DFT results

| Compound | System | Method | Remark | Fermi contact term a_iso for ⁶⁷Zn [MHz] | Smallest-magnitude principal component of the zinc-67 hyperfine interaction [MHz] | Principal ⁶⁷Zn HFCC (middle in magnitude) [MHz] | Principal value of A(⁶⁷Zn) with the largest magnitude [MHz] |
|---|---|---|---|---|---|---|---|
| amorphous In-Ga-Zn-O (In:Ga:Zn = 2:3:1) | Zn atom (neighbours O at 1.92, 1.99, 2.05 and 2.45 Å; H at 1.72 Å; nearest metal Ga at 2.99 Å; 1.72 Å from the defect) at an O vacancy holding one H (charge 0; as H on metal; the missing O was bonded to 2 In, 1 Ga and 1 Zn; nearest metals In at 2.0 Å, Zn at 2.2 Å, Ga at 2.4 Å, In at 2.9 Å and Ga at 3.5 Å) | LAK on r²SCAN geometries | not checked against measurements; a learned potential made the glass; it may ionize in a larger cell; the isotropic part lacks core polarization; this form is never the stable one in HSE06 | 11.2 | 9.3 | 10.2 | 14.2 |
| amorphous InGaZnO4 of low density (4.75 g/cm³) | Zn atom (neighbours O at 1.90, 1.94, 2.01 and 2.04 Å; nearest metal In at 3.08 Å; 3.99 Å from the defect) at an O vacancy holding one H (charge 0; as H on metal; the missing O was bonded to 3 In; nearest metals In at 2.3 Å, In at 2.3 Å, In at 3.0 Å, Zn at 3.2 Å and Ga at 3.2 Å) | HSE06 on r²SCAN geometries | not checked against measurements; a learned potential made the glass; the isotropic part lacks core polarization; this form is never the stable one in HSE06 | 3.2 | 2.5 | 2.9 | 4.2 |
| amorphous In-Ga-Zn oxide (In:Ga:Zn = 1:3:6) | Zn atom (neighbours O at 1.96, 2.01, 2.16 and 2.20 Å; H at 1.73 Å; nearest metal Ga at 3.09 Å; 1.73 Å from the defect) at an O vacancy with one H 2.3 Å away (charge 0; as H on metal; the missing O was bonded to 1 Ga and 2 Zn; the metals nearest to the vacant site are Ga at 1.7 Å, Zn at 1.8 Å, Zn at 2.2 Å, Zn at 2.6 Å and Ga at 3.2 Å) | HSE06 on r²SCAN geometries | not checked against measurements; a learned potential made the glass; the isotropic part lacks core polarization; this form is never the stable one in HSE06 | 37.9 | 33.2 | 34.4 | 46.0 |
| amorphous In-Ga-Zn-O (In:Ga:Zn = 1:2:1) | Zn atom (neighbours O at 2.01, 2.04 and 2.13 Å; H at 1.76 Å; nearest metal Ga at 2.69 Å; 1.72 Å from the defect) at an O vacancy holding one H (charge 0; as H on metal; the missing O was bonded to 2 Ga and 1 Zn; nearest metals Zn at 1.7 Å, Ga at 1.9 Å, Ga at 1.9 Å, Ga at 3.1 Å and Zn at 3.3 Å) | r²SCAN | not checked against measurements; a learned potential made the glass; it may ionize in a larger cell; the isotropic part lacks core polarization; this form is never the stable one in HSE06 | 150 | 141 | 145 | 164 |